Calculated properties

Hg₃Zn₅S₈ in No. 6, neutral S vacancy (VS) (site 7 of 8), 32-atom simulation cell; PBEsol; theoretical maximum bandgap in the neighbourhood of the Fermi energy: 1.029 eV; theoretical highest occupied to lowest unoccupied eigenvalue gap: 1.029 eV
AgP2VS6 in P2/c, sheet, 1 layer; rVV10 (remark: not the ground state); mean nearest-neighbour distance: 2.153 Å; z_max − z_min of the atomic positions: 3.811 Å; a-axis length: 5.927 Å; b-axis length: 10.81 Å
CuGe₂P₃ (010) in No. 9, film 17.0 angstroms in thickness; HSEsol; theoretical E_g: 0.24 eV; vs observed: bulk CuGe2P3 (phase not stated): band gap 0.9 eV (298 K)
NiWO₄ (010) in No. 14, film 4.7 angstroms in thickness; r2SCAN; surface energy σ: 0.68 J/m^2